{"compound": "hydroxylated α-cristobalite SiO2(101) with 4.9 single silanols per nm²", "system": "etch step (*O)3Si(OH) + HF(g) + NH3(g) → (*O)3SiF + H2O(g) + NH3(g) (HF replacing OH, with NH3 as the proton's relay), 1.63 nm² cell", "method": "RPBE//r2SCAN+rVV10", "remark": "not checked against measurements; a proton is already shared or passed in the adsorbed state; other bonds change too", "co-adsorption energy of both molecules before reaction (negative if bound) [eV]": -1.02}
{"compound": "Si0.5Ge0.5(100), with OH on each dimer's Si and H on its Ge, on alternate sides of the row", "system": "etch step (*GeH)(*Si)2Si(OH) + H2O(g) + H2O(g) → (*GeH)(*Si)Si(OH)2 + *SiH + H2O(g) (H2O breaking the Si-Si back bond, with a second H2O as the proton's relay), at the Si that starts bonded to O at 1.66, Si at 2.35, Si at 2.36 and Ge at 2.47 Å, whose 2.36 Å bond breaks, 1.22 nm² cell", "method": "rev-vdW-DF2//r2SCAN+rVV10", "remark": "not checked against measurements; one random arrangement of the alloy", "co-adsorption energy of both molecules before reaction (negative if bound) [eV]": -1.28, "reaction energy (from the separated reactants to the separated products) [eV]": -0.53, "reaction energy (from the separated reactants to the adsorbed products, before desorption) [eV]": -1.15, "desorption energy of the gaseous product [eV]": 0.61}
{"compound": "amorphous Si2N2O with 1.7 × 10¹⁴ NH2/cm², 3.4 × 10¹⁴ OH/cm² and 3.4 × 10¹⁴ NH/cm²", "system": "etch step (*O)Si(OH)3 + H2O(g) + H2O(g) → *OH + H2O(g) + Si(OH)4(g) (H2O breaking the last Si-O back bond, with a second H2O as the proton's relay; once the site has reacted with 2 H2O), at the Si that starts bonded to O at 1.62, O at 1.62, O at 1.63 and O at 1.63 Å, whose 1.62 Å bond breaks, 1.18 nm² cell", "method": "RPBE//r2SCAN+rVV10", "remark": "not checked against measurements; one patch of a glass that a learned potential made; one site of one small amorphous model; the surface is metastable, as it has a lower form", "co-adsorption energy of both molecules before reaction (negative if bound) [eV]": -0.44}
{"compound": "monoclinic ZrO2(001) surface bearing 7.5 bridging OH groups per nm²", "system": "etch step *Zr + *OH + HF(g) + NH3(g) → *Zr-F + H2O(g) + NH3(g) (HF turning OH into H2O, with NH3 as the proton's relay), 1.07 nm² cell", "method": "RPBE//r2SCAN+rVV10", "remark": "not checked against measurements", "co-adsorption energy of both molecules before reaction (negative if bound) [eV]": -0.72, "reaction energy (from the separated reactants to the separated products) [eV]": -0.10}
{"compound": "fluorinated β-Ga2O3(010) with surface densities of 2.9 nm⁻² terminal F and 8.7 nm⁻² bridging F", "system": "etch step *GaF3 + *O + HF(g) + H2O(g) → *GaF3-F + *O-H + H2O(g) (HF splitting its H-F bond over GaF3 and O, with H2O as the proton's relay), 1.37 nm² cell", "method": "RPBE//r2SCAN+rVV10", "remark": "not checked against measurements; the surface is metastable, as it has a lower form", "co-adsorption energy of both molecules before reaction (negative if bound) [eV]": -1.27, "reaction energy (from the separated reactants to the separated products) [eV]": -0.30}
{"compound": "fluorinated α-Al2O3(0001) slab with a terminal F density of 5.1 nm⁻² and a bridging F density of 5.1 nm⁻²", "system": "etch step *AlF2 + *O + HF(g) + HF(g) → *AlF2-F + *O-H + HF(g) (HF splitting its H-F bond over AlF2 and O, with a second HF as the proton's relay), 1.37 nm² cell", "method": "HSE06-D3(BJ)//r2SCAN+rVV10", "remark": "not checked against measurements", "co-adsorption energy of both molecules before reaction (negative if bound) [eV]": -1.40, "reaction energy (from the separated reactants to the separated products, at the best site found) [eV]": -0.66}
{"compound": "β-phase Si3N4 (0001) surface functionalized with NH2 at 6.0 groups/nm² and NH at 6.0 groups/nm²", "system": "etch step (*N)Si(OH)3 + H2O(g) + H2O(g) → *NH + H2O(g) + Si(OH)4(g) (H2O breaking the last Si-N back bond, with a second H2O as the proton's relay; once the site has reacted with 2 H2O), 1.50 nm² cell", "method": "HSE06-D3(BJ)//r2SCAN+rVV10 with a ωB97M-V cluster correction", "remark": "not checked against measurements", "co-adsorption energy of both molecules before reaction (negative if bound) [eV]": -1.15, "reaction energy (from the separated reactants to the separated products) [eV]": -0.02, "reaction energy (from the separated reactants to the adsorbed products, before desorption) [eV]": -1.50, "desorption energy of both gaseous products [eV]": 1.49}
{"compound": "(110) surface of GaAs capped with one OH on each top-layer Ga and one H on each top-layer As", "system": "etch step *Ga + *AsH + HF(g) + H2O(g) → *Ga-F + *AsH-H + H2O(g) (HF splitting its H-F bond over Ga and AsH, with H2O as the proton's relay), 1.35 nm² cell", "method": "rev-vdW-DF2//r2SCAN+rVV10", "remark": "not checked against measurements; the surface is metastable, as it has a lower form", "co-adsorption energy of both molecules before reaction (negative if bound) [eV]": -1.31, "reaction energy (from the separated reactants to the separated products) [eV]": -0.12}
{"compound": "(2×1)-reconstructed Si(100) surface with each dimer atom capped by a single Br", "system": "etch step (*Si)2(*SiBr)SiBr + H2O(g) + H2O(g) → (*Si)2(*SiBr)Si(OH) + HBr(g) + H2O(g) (H2O replacing Br, with a second H2O as the proton's relay), 1.18 nm² cell", "method": "HSE06-D3(BJ)//r2SCAN+rVV10", "remark": "not checked against measurements", "co-adsorption energy of both molecules before reaction (negative if bound) [eV]": -0.57, "reaction energy (from the separated reactants to the separated products) [eV]": 0.32, "reaction energy (from the separated reactants to the adsorbed products, before desorption) [eV]": -0.45, "desorption energy of both gaseous products [eV]": 0.77}
{"compound": "hydrogen-terminated germanium (110) with one Ge-H bond per top-layer atom", "system": "etch step (*Ge)(*GeH)2GeF + HF(g) + HF(g) → (*GeH)2GeF2 + *GeH + HF(g) (HF breaking the Ge-Ge back bond, with a second HF as the proton's relay), 1.36 nm² cell", "method": "rev-vdW-DF2//r2SCAN+rVV10", "remark": "not checked against measurements", "co-adsorption energy of both molecules before reaction (negative if bound) [eV]": -0.87, "reaction energy (from the separated reactants to the separated products) [eV]": 0.00, "reaction energy (from the separated reactants to the adsorbed products, before desorption) [eV]": -0.38, "desorption energy of the gaseous product [eV]": 0.37}
{"compound": "GaN(10-10) passivated with one NH2 group per top-layer Ga and one H atom per top-layer N", "system": "reaction N-GaMe2* + NH3 + NH3 → N-GaMe(NH2)* + CH4 + NH3 (co-reactant's ligand exchange; following N-H* + GaMe3 → N-GaMe2* + CH4; the grafted Ga is bonded to one N and one NH2 of the surface), 0.99 nm² cell", "method": "r2SCAN+rVV10", "remark": "not checked against measurements", "co-adsorption energy of both molecules before reaction (negative if bound) [eV]": -0.97, "reaction energy (from the separated reactants to the separated products) [eV]": -0.04, "reaction energy (from the separated reactants to the separated products, at the best site found) [eV]": -0.78, "reaction energy (from the separated reactants to the adsorbed products, before desorption) [eV]": -0.76, "desorption energy of both gaseous products [eV]": 0.72}
{"compound": "HfO2(001) in the monoclinic phase, hydroxylated with 7.6 bridge-site OH per nm²", "system": "etch step *Hf + *OH + HF(g) + HF(g) → *Hf-F + HF(g) + H2O(g) (HF turning OH into H2O, with a second HF as the proton's relay), 1.06 nm² cell", "method": "HSE06-D3(BJ)//r2SCAN+rVV10", "remark": "not checked against measurements", "co-adsorption energy of both molecules before reaction (negative if bound) [eV]": -1.20, "reaction energy (from the separated reactants to the separated products) [eV]": 0.19, "reaction energy (from the separated reactants to the separated products, at the best site found) [eV]": -0.40, "reaction energy (from the separated reactants to the adsorbed products, before desorption) [eV]": -1.64}